Simulation summary

gaseous GeH2MeCl (name: chloro(methyl)germane) was studied in G0W0@ωB97X-D3(BJ)//ωB97X-D3(BJ) (remark: not checked against measurements), where its binding energy of occupied level 8 (counted from the highest, with levels of like energy grouped) equals 23.1 eV and its binding energy of occupied level 9 (counted from the highest, with levels of like energy grouped) equals 24.7 eV.
A surface O atom (bonded to H and Zn, and to C of the adsorbate; donating an H bond to O; 0.6 Å above the adsorbate-free surface's top heavy atom) beside intact adsorbed HCOOH on hydroxylated wurtzite ZnO(0001) (5.6 bridging OH/nm²) (coverage 0.92 per nm²) was studied in r2SCAN ΔSCF on r2SCAN+rVV10 geometries (remark: the slab has an unscreened polarization field; at best metastable, as a reacted form is lower; a bond of the surface opens), where its final-state (screening) part of the O 1s shift (relative to the substrate's own line) equals 1.27 eV.
S on O's site next to interstitial Cu in monoclinic HfO2 (P21/c) (charge 0, spin 1/2, on the O site with 3 Hf at a mean 2.08 Å, about C1 symmetry, nucleus: Hf with 7 O at 2.03 to 2.29 Å, 4.4 Å from the atom with the most spin) was studied in PBEsol on HSE06 geometries (remark: hardly checked against measurements for such a metal; this charge is never the stable one; the orbital term is left out, and may be large; the isotropic part lacks core polarization), where its isotropic ¹⁷⁷Hf hyperfine coupling a equals 47.8 MHz and its axial ¹⁷⁷Hf hyperfine coupling b (A∥ = a + 2b) equals 1.35 MHz.
the first intermediate in the aqueous cleavage of the Si-O bond of Si(NH2)(OH)2-OSiH3 (a cluster model of silicon oxynitride) by H3PO4 with H3O⁺ (3 further explicit waters, etchant at 1 mol/L, its parts already together, associative path; at this point: adduct) was studied in B3LYP-D4/C-PCM, where its Si-O distance (bond to the leaving group) equals 1.663 Å.
An N atom (in C16H41HfN4, which has no bond to the surface; bonded to 2 C and Hf; one of 3 alike) of reacted Hf(NEt2)4 (turned into C16H41HfN4 (with H from the slab, with no bond to the surface)) on Ru(0001), with a full layer of H in fcc hollows (coverage 0.63 per nm²) was studied in PBEsol ΔSCF on r2SCAN+rVV10 geometries (remark: not checked against measurements; other products may be lower; the hole is probably overscreened in this small cell), where its core-level N 1s binding-energy shift (relative to N bonded to 2 C and Hf in gaseous Hf(NEt2)4, after adding the adsorbate-free surface's work function) equals 0.99 eV.
ruthenium monosilicide (Pm3̄m, no. 221) (in tension along [210], other stresses relaxed) was studied in DFT-r2SCAN (remark: not checked against measurements; approximate; only a few wavevectors were tested), where its true stress at the first instability (by a soft phonon) equals 18.5 GPa and its engineering tensile strain at the first instability equals 6.8 %.
Within DFT-HSE06, B replacing N in gallium nitride (charge -1, 1 unpaired electron) (remark: from a small supercell, whose images affect the defect strongly) is found to have an on-site force constant of B (softest direction) of 14.6 eV/Å², an on-site force constant of B (intermediate direction) of 17.2 eV/Å² and an on-site force constant of B (stiffest direction) of 19.6 eV/Å².
O_i close to the Ge(001)–GeO₂ boundary (5.2 Å into the amorphous GeO2 from interface 1, bonded to 1 Ge + 1 O at charge 0, bonded to 2 Ge at charge -2) was studied in DFT-r2SCAN (remark: one site in one model; one charge is only metastable; the defect moves or rebonds away from this site; its depth differs with its charge; the same calculation in HSE06 missed its lab check), where its transition level above valence band of Ge (0/-2) equals -0.17 eV.
the reaction SiH3SiH2* → SiH3* + SiH2* on Ni-terminated δ-Ni2Si(100) (axes b < a < c) precovered with 13.4 Si per nm² (1.05 nm² cell) was studied in rev-vdW-DF2 (remark: the surface itself rearranges), where its Si-Si distance in the transition state (breaking bond) equals 2.76 Å, its magnitude of the transition state's imaginary frequency (rigid slab) equals 166 cm-1, its net Bader charge on the adsorbate in the transition state equals -0.04 e and its zero-point correction to the forward barrier equals -0.05 eV.
Within r2SCAN+rVV10//rev-vdW-DF2, the reaction SiH₃Cl* → SiH₃* + Cl* on Si-terminated Mo₃Si(110) precovered with 3.7 N(CH₃)₂ per nm² (1.35 nm² cell) (remark: not checked against measurements; an adsorbed state may be short-lived; the layer rearranges into a higher form than its reference, and a lower one may exist; the search may have missed a lower arrangement of the layer) is found to have a reaction energy (each species adsorbed separately) of 0.35 eV.
Within TASK, an N vacancy near the interface of SiO₂ on polar Al₀.₂₅Ga₀.₇₅N surfaces (5.8 Å into the Al0.25Ga0.75N from interface 2, the N face, (000-1), of Al0.25Ga0.75N against SiO2, at a site bonded to 2 Al + 2 Ga) (remark: one site in one model; shallow levels aren't counted; includes a wider rearrangement of the stack) is found to have a stable charge with the Fermi level at the VBM of Al0.25Ga0.75N of 3 e and a stable charge with the Fermi level at the CBM of Al0.25Ga0.75N of -1 e.
Within LAK on r2SCAN geometries, an O atom (bonded to 4 In; 3.21 Å from the defect) at an O vacancy (charge 0; the missing O was bonded to 4 In; nearest metals In at 1.7 Å, In at 2.2 Å, In at 2.4 Å, In at 2.8 Å and In at 3.3 Å) in non-crystalline In-Ga oxide of metal composition In:Ga = 3:1 (remark: such values missed their lab check; a learned potential made the glass; it may ionize in a larger cell) is found to have a quadrupole coupling C_Q of ¹⁷O of 2.45 MHz.
Within PBEsol on r2SCAN geometries, rhodium interstitial in amorphous Al₃O₃N (mean over cells' lowest sites) (remark: not checked against measurements; a learned potential made the glass) is found to have a transition level above valence band (+3/+2) of 0.12 eV, a transition level above valence band (+2/+1) of 0.55 eV and a transition level above valence band (+1/-1) of 2.10 eV.
A pair made of Zn replacing Ga and Te replacing As in CuAu-I ordered InGaAs₂ (P4̄m2, no. 115) (In and Ga in alternate (001) planes (the real alloy is mostly random), charge 0, atom: Zn with 3 As at 2.43 to 2.44 Å and 1 Te at 2.74 Å, part of the defect) was studied in DFT-r2SCAN, where its Bader charge of Zn (ground state) equals 0.57 e.
Pca2₁ HfO₂ with 3.12% Sc on cation sites and 1.56% H on anion sites (stress-free, one quasi-random Hf31ScO63H cell, uniform polarization reversal with the polar and spacer layers swapping roles) was studied in DFT-r2SCAN (remark: not checked against measurements), where its energy of the reversed state relative to the start, with the dopants left in place equals 9.1 meV per formula unit and its spontaneous polarization (half the charge switched along c) equals 51.3 μC/cm².
An F atom (in F2Si; bonded to Si; one of 2 alike) of reacted SiF2 (turned into F2HOSi (with OH from the slab, on Si)) on Si(100)-(2×1), with one OH and one H on each dimer, and every OH on the same side of the row (coverage 0.85 per nm²) was studied in r2SCAN on r2SCAN+rVV10 geometries (remark: the surface is metastable, as it has a lower form; other products may be lower), where its Bader charge of F (ground state) equals -0.85 e, its Bader charge of F (with the core hole, counting its charge) equals -0.04 e, its adsorbate's gain of Bader electrons with the core hole (which overstates the charge transfer) equals 0.59 and its range of the initial-state F 1s shifts over the like atoms (highest less lowest) equals 0.27 eV.